{"formula": "α-Al2O3", "case": "P replacing Al, charge -3, spin 1/2, about C1 symmetry, nucleus: Al with 6 O at 1.83 to 1.98 Å, 4.49 Å from the atom with the most spin", "xc": "HSE06 hybrid DFT", "remark": "this charge is never the stable one", "²⁷Al CQ [MHz]": -2.81, "asymmetry of the EFG tensor": 0.69, "local spin population from Voronoi analysis [electrons]": 0.005, "s-orbital spin population in the atom's PAW sphere [electrons]": 0.002, "Np↑ − Np↓ in the atom's PAW sphere [electrons]": 0.002, "d-orbital spin population in the atom's PAW sphere [electrons]": 0.001}
{"formula": "β-Si3N4", "sg": "P63/m", "case": "C on N's site, charge +1, on the N site with 3 Si at 1.73 Å, atom: N with 1 C at 1.73 Å and 3 Si at 1.89 Å, 1.7 Å from the defect", "xc": "HSE06 ΔSCF on r²SCAN geometries", "remark": "such values missed their lab check", "N 1s core-level shift relative to the same site in the perfect crystal [eV]": 2.69, "N 1s core-level binding energy shift relative to the average over N sites in the perfect crystal [eV]": 2.39}
{"formula": "reaction MoCp(NO)* → Mo(NO)* + (Cp)* on Mo(321)", "xc": "r²SCAN+rVV10//rev-vdW-DF2", "remark": "the same calculation in rev-vdW-DF2 missed its lab check; DFT didn't follow the whole path", "forward activation barrier from the adsorbed reactant [eV]": 0.90}
{"formula": "InMe3 adsorbed on bare TiN(111), ending in Ti", "case": "coverage 1.08 per nm², reacted: split into InCH3 (on Ti) and 2 × CH3 (on Ti), 2 In-C bonds opened", "xc": "vdW-DF2", "remark": "the program warned about an electronic state; may include a change of the slab's magnetic state", "shortest adsorbate–surface In–Ti distance [Å]": 2.94}